Formula & Symmetry & Method & ρ$_{calc}$ [g cm⁻³] & Formation energy with respect to competing phases [meV/atom] & N(E$_{F}$) [per eV per atom] \\
\hline
InHf$_{6}$N$_{3}$ & P2$_{1}$/m & PBEsol & 13.04 & 71 & 0.53 \\